Simulation summary

compound, symmetry, system, method, remark, surface energy γ [J m⁻²]
UCoP2 (uranium cobalt phosphide), "P4/nmm, tetragonal", "(100)-oriented surface, 7.3-Å-thick slab", optB86b-vdW, doubtful: it includes the strain energy of another functional's geometry, 1.84
intermetallic TaSn2(0001) surface, "P6422, hexagonal", 9.8-Å-thick slab, PET-MAD-S 1.6 (machine-learned potential), -, 1.22